First-principles data

When C$_{12}$H$_{14}$O$_{4}$Zn [Cc] is calculated with r2SCAN+rVV10, the elastic constant (C44) is 10.5 GPa, the elastic constant (C55) is 21.8 GPa, the elastic constant (C66) is 13.9 GPa, the elastic constant (C15) is 18.6 GPa, the elastic constant (C25) is 1.8 GPa and the elastic constant (C35) is 15.1 GPa.
We ran r2SCAN+rVV10 on La$_{2}$PtSe [R-3m] and found that its electrons per atom (filled shells, La 5d) is 2.0, its band centre from the Fermi level (filled shells, La 5d) is -2.95 eV, its electrons per atom (filled shells, La 4f) is 0.2, its band centre from the Fermi level (filled shells, La 4f) is -2.68 eV, its electrons per atom (filled shells, Pt 5d) is 8.9 and its band centre from the Fermi level (filled shells, Pt 5d) is -3.75 eV.
We ran r2SCAN+SOC on MgScNpO$_{6}$ [P-31c] and found that its valence spin splitting is 0.00 meV, its valence spin splitting coefficient α is 0.00 eV Å, its conduction spin splitting is 0.00 meV and its conduction spin splitting coefficient α is 0.00 eV Å.
When V2O3 (R-3c) is measured, the Néel temperature is 170 K (approximate, coincides with metal-semiconductor transition) and the Curie-Weiss temperature is -600 K (powder, metallic state, below 400 K). When vanadium sesquioxide [P2$_{1}$/c] is calculated with r2SCAN+U, the Neel temperature is 125 K, the mean field temperature is 191 K, the Curie Weiss temperature is 153 K, the magnon bandwidth is 89 meV, the fastest magnon speed is 3.8 km/s and the slowest magnon speed is 2.9 km/s.
When RhTe2S6 [C2/m] is calculated with r2SCAN+rVV10, the states at the Fermi level per eV per atom of its element (Rh 4d) is 0.18, the states at the Fermi level per eV per atom of its element (Te 5s) is 0.080, the states at the Fermi level per eV per atom of its element (Te 5p) is 0.030 and the states at the Fermi level per eV per atom of its element (S 3p) is 0.17.
When La$_{2}$Pt$_{3}$Au$_{4}$ [Fmmm] is calculated with r2SCAN, the unscreened plasma energy of free electrons is 3.06 eV, the least unscreened plasma energy over polarisations is 2.99 eV, the lowest plasmon is 11.06 eV, the plasmonic quality −ε1/ε2 at 633 nm is 0.15, the sunlight absorbed by an opaque piece is 42 % and the daylight through a 10 nm film is 22 %.
When Sr$_{2}$Pt$_{4}$Ga$_{3}$Sn [P-4m2] is calculated with r2SCAN, the colour CIELAB (L*) is 84, the colour CIELAB (a*) is -2, the colour CIELAB (b*) is 8 and the colour CIELAB (C*) is 9.
When CsTlI2Br6 [P-1] is calculated with r2SCAN+rVV10, the band centre from the valence band top (filled shells, I 5p) is -1.80 eV, the electrons per atom (filled shells, Br 4p) is 5.3 and the band centre from the valence band top (filled shells, Br 4p) is -1.94 eV.
We ran r2SCAN+rVV10 on C$_{15}$H$_{10}$ClFO [P-1] and found that its electron effective mass is 7.80 m_e.
We ran r2SCAN+rVV10 on Y$_{4}$BiAs$_{2}$Se [P2/m] and found that its bulk modulus is 77 GPa.
When Rb$_{2}$Th(AsO$_{4}$)$_{2}$ [P2$_{1}$/c] is calculated with r2SCAN shifted to the HSE06 gap, the refractive index at 589 nm (along a) is 1.74, the refractive index at 589 nm (along b) is 1.76 and the refractive index at 589 nm (perpendicular to the ab plane) is 1.77.
We ran r2SCAN+SOC on In$_{2}$HfF$_{6}$ [P-3m1] and found that its valence spin splitting is 0.00 meV, its valence spin splitting coefficient α is 0.00 eV Å, its conduction spin splitting is 0.00 meV and its conduction spin splitting coefficient α is 0.00 eV Å.
We ran r2SCAN+rVV10 shifted to the HSE06 gap on C$_{16}$H$_{15}$N$_{2}$O$_{3}$P [P-1] and found that its refractive index at long wavelengths is 1.79, its electronic permittivity is 3.19, its refractive index at 589 nm is 1.84, its birefringence at long wavelengths is 0.335, its birefringence at 589 nm is 0.384 and its Abbe number is 20.
When Th$_{4}$AmO$_{10}$ [I4/mmm] is calculated with r2SCAN, the formation energy is -3.95 eV/atom.
Experimentally, Si (Fd-3m) has a refractive index of 3.4 (infrared). Experimentally, Si (diamond, Fd-3m) has an electronic permittivity of 11.9 (298 K). We ran r2SCAN shifted to the HSE06 gap on silicon [Cm] and found that its refractive index at long wavelengths is 3.32, its electronic permittivity is 11.0, its refractive index at 589 nm is 3.82, its birefringence at long wavelengths is 0.074, its birefringence at 589 nm is 0.136 and its onset of direct absorption at 1 per μm is 2.46 eV.
We ran r2SCAN on BaEr$_{2}$S$_{4}$ [Pnma] and found that its electron effective mass is 0.50 m_e.